Calculated properties

La2InFeO6 (space group R-3) was studied in SCAN (remark: not the ground state), where its calculated energy band gap equals 1.4 eV.

Within LDA, In2Ga3AlP2As4 (space group P1) is found to have a calculated energy band gap of 0.6 eV.

AlPS3Se (space group P1) (-0.8% isotropic strain within the (001) plane) was studied in PBEsol0, where its calculated energy band gap equals 3.7 eV.

Within HSE06, HgZn5Se2Te4 (space group P3m1) is found to have a calculated energy band gap of 1.2 eV.

Within r2SCAN+D3(BJ), SrCuLaSe3 (space group P21/m) is found to have a calculated energy band gap of 0.9 eV.

Within GGA-PBEsol, ordered In0.25Al0.75Sb (space group P3m1) is found to have a calculated energy band gap of 0.6 eV.

Within rev-vdW-DF2, NaLiAg2HfS4 (space group P-42m) (-2% isotropic strain within the (001) plane) is found to have a calculated energy band gap of 1.6 eV.

Within r2SCAN+SOC, cotunnite hafnium oxide (space group Pnma) (+1.2% isotropic strain within the (001) plane) is found to have a calculated energy band gap of 4.0 eV. Experiment gives unstrained HfO2 (amorphous) a band gap of 5.7 eV (electron energy loss spectroscopy).

Ga3AlSbP2N (space group Pmm2) was studied in WC, where its calculated energy band gap equals 0.0 eV.

Cd3STeSe (space group Cm) was studied in GGA-PBEsol, where its calculated energy band gap equals 0.3 eV.

Within HISS, Sr4PN3 (space group Cm) (remark: doubtful: it relaxed to a cell whose proportions differ from the given one's by over 8%) is found to have a calculated energy band gap of 0.5 eV.

ordered Cs1.5Na0.5Mo0.5W0.5O4 (space group P3m1) was studied in HSE06, where its calculated energy band gap equals 6.2 eV.

Within PBE0, In2O3 (space group Pbcn) (+3% biaxial strain in the (001) plane) is found to have a calculated energy band gap of 2.8 eV. As measured, In2O3 (Ia-3) has an optical gap of 3.75 eV (direct, undoped).

Rb3BAs2 (space group C2/c) was studied in evGW@r2SCAN, where its calculated energy band gap equals 3.0 eV.

Within vdW-DF-C09, SiSn (space group Pmma) (+1.2% biaxial strain in the (001) plane) is found to have a calculated energy band gap of 0.0 eV.

ordered MgSi0.5Ge0.5P0.5Sb1.5 (space group P1) was studied in r2SCAN+D3(BJ), where its calculated energy band gap equals 0.9 eV.

ordered Ca2AuSb0.5P0.5 (space group P2/m) (keeping the Ca4Au2AsP lattice) was studied in HISS, where its calculated energy band gap equals 0.0 eV.

Within r²SCAN, HfScIn (space group P4/nmm) is found to have a calculated energy band gap of 0.0 eV.

ordered In0.8Ga0.2P0.8Sb0.2 (space group Imm2) (P = 3 GPa) was studied in GW (G₀W₀@r2SCAN), where its calculated energy band gap equals 1.1 eV.

Within SCAN, SbAl3As4 (space group P3m1) is found to have a calculated energy band gap of 0.0 eV.

Within r²SCAN, Mg2PtO4 (space group Pbam) is found to have a calculated energy band gap of 2.3 eV.

Within LDA, RbKCdO2 (space group I4mm) is found to have a calculated energy band gap of 1.6 eV.

InAs (space group Pa-3) was studied in HSE06, where its calculated energy band gap equals 0.0 eV. Measurements on InAs (F-43m) find a band gap of 0.35 eV (298 K).

Within HSE06, CaPb3 (space group Pm-3m) is found to have a calculated energy band gap of 0.0 eV. Experiment gives it a band gap of 0 eV (L1_2, a metal, no gap).